Simulation summary

Compound; Space group; System; Functional; Remark; Result
(110) Pt2YCa surface; P4/mmm, tetragonal; thickness t = 9.8 Å; HSE; -; DOS near EF (about ±0.2 eV) 0.432 states/eV per atom
(100) MoW5Ta surface; Fmm2, orthorhombic; thickness t = 7.9 Å; r²SCAN; -; DOS near EF (about ±0.2 eV) 0.805 states/eV per atom
ThSi2; P6/mmm, hexagonal; -; r2SCAN+SOC; -; "DOS near EF (about ±0.2 eV) 0.450 states/eV per atom; mean Fermi speed 6.690 10⁵ m/s"
post-perovskite IrCaO3; -; -; GGA-PBEsol; doubtful; "DOS near EF (about ±0.2 eV) 0.605 states/eV per atom; maximum site-projected spin moment 0.205 μB"
(001) Pt2Rh2Ti3 surface; C2/m, monoclinic; thickness t = 18.8 Å; HSE; -; DOS near EF (about ±0.2 eV) 0.487 states/eV per atom
(100) BiAgCsCl6 surface; C2, monoclinic; thickness t = 10.7 Å; r2SCAN+rVV10; doubtful: the average over energy may be far from the value at the Fermi level itself, and can even change the other way; DOS near EF (about ±0.2 eV) 0.436 states/eV per atom
(010) Pd5Mo surface; Cmmm, orthorhombic; thickness t = 17.4 Å; r²SCAN; -; DOS near EF (about ±0.2 eV) 0.851 states/eV per atom
(100) MoSi2-type AlAu2 surface; I4/mmm, tetragonal; thickness t = 8.3 Å; r²SCAN; -; DOS near EF (about ±0.2 eV) 0.291 states/eV per atom
NiPtFe2; I4/mmm, tetragonal; -; HSE; -; "DOS near EF (about ±0.2 eV) 0.432 states/eV per atom; spin polarization around the Fermi energy -56.83 %; maximum site-projected spin moment 3.347 μB"
VMo11; -; (001) film, about 13 Å thick ({110} on the underlying cubic axes); optB88-vdW; -; DOS near EF (about ±0.2 eV) 0.725 states/eV per atom
(100) UAsS surface; P4/nmm, tetragonal; thickness t = 9.5 Å; HSE; -; "DOS near EF (about ±0.2 eV) 0.098 states/eV per atom; spin polarization around the Fermi energy 56.70 %; maximum site-projected spin moment 2.390 μB"
(001) Sn4Ni2Co surface; C2/m, monoclinic; thickness t = 5.0 Å; r²SCAN; doubtful; DOS near EF (about ±0.2 eV) 0.649 states/eV per atom